| compound | system | theory | remark | result |
|---|---|---|---|---|
| amorphous SiO2 with 4.1 F/nm² | ligand transfer F* + SiHCl(CH3)2 → H* + SiFCl(CH3)2, which hands H to a top Si atom (originally bonded to 3 O and 1 F), 1.45 nm² cell | ωB97M-V//r2SCAN+rVV10 | not checked against measurements; one patch of a glass that a learned potential made; the surface is metastable, as it has a lower form | pre-reaction adsorption energy, negative for a bound state -0.53 eV; overall reaction energy, separated reactants to separated products -0.03 eV; energy of the adsorbed product state with respect to the separated reactants -0.49 eV; reaction energy of the product desorption step 0.46 eV |
| Si(100)-(2×1) slab fully F-capped at the dimers, one F per dimer atom | etch step (*Si)2(*SiF)GeF + HF(g) → (*Si)2GeF2 + *SiHF (HF breaking the Ge-Si dimer bond; Ge in place of the reacting Si atom), 1.18 nm² cell | ωB97M-V//r2SCAN+rVV10 | not checked against measurements | pre-reaction adsorption energy, negative for a bound state -0.56 eV |